Simulation summary

## Sr2IrRh4Sb3 (space group P-4m2)
PBEsol results
density of states within about 0.4 eV of the Fermi level: 0.706 states/eV per atom

## V₆SnGe (space group #200), neutral tin vacancy (Vac_{Sn}), 32-atom host supercell
HISS results
density of states within about 0.4 eV of the Fermi level: 0.737 states/eV per atom